formula; symmetry; theory; remark; ΔEf [eV per atom]
CdZn₄SSe₄; I-4m2, tetragonal; DFT-LDA; doubtful: it includes the strain energy of another functional's geometry; -0.65
AgSiSb; R3m; GGA-PBEsol; -; 0.31
Cr₃MoRu₂; R-3m, rhombohedral; MACE-MPA-0 (machine-learned potential); -; 0.16
CrAu₅; Pmmm, orthorhombic; WC; doubtful: it includes the strain energy of another functional's geometry; 0.02
ordered Cd₀.₄Hg₀.₆Te; R3m, rhombohedral; SevenNet-l3i5 (machine-learned potential); -; -0.29
Sr₂PdAgN; P4/mmm, tetragonal; mBEEF; -; -0.49
NbNiGe; P4/nmm, tetragonal; r2SCAN meta-GGA; -; -0.48
LaPtPdIn; R3m, rhombohedral; LAK; doubtful: it includes the strain energy of another functional's geometry; -0.93
Cr8N; Fm-3m; optB86b-vdW; doubtful: it includes the strain energy of another functional's geometry; 0.09
YSc₃In₄; I4/mmm, tetragonal; SevenNet-l3i5 (machine-learned potential); -; -0.46
Mg₂ScSn; P4/mmm, tetragonal; HSE06 hybrid DFT; doubtful: it includes the strain energy of another functional's geometry; -0.41
AuIrS₂; R-3m, rhombohedral; optB88-vdW; -; -0.46
ordered Ga₁.₅Al₀.₅O₃; R-3, rhombohedral; DFT-LDA; doubtful: it includes the strain energy of another functional's geometry; -2.52
NaLiIn₂Te₄; I-4, tetragonal; HSE06 hybrid DFT; -; -0.74
CaAgTeI; R-3m; rVV10; -; -1.15
PbAl₂ZrO₆; P-3m1, trigonal; GGA-PBEsol; -; -2.58